First-principles data

1. TiMoZn4 (F-43m): DFT (r2SCAN) EPC constant λ 0.267, electron mean free path λ (300 K) 5.290 nm